According to r2SCAN+rVV10, a P4mm PbTiO3(001) ferroelectric capacitor with SrO-terminated SrRuO3(001) top and bottom electrodes in short circuit (25 cation planes thick, ending in TiO2, cubic perovskite SrRuO3 strained to fit the film, abrupt single-domain model, planes counted from the interface that the polarization points away from) (remark: not checked against measurements) has an out-of-plane polar cation-anion offset in cation plane 25 of 0.17 Å.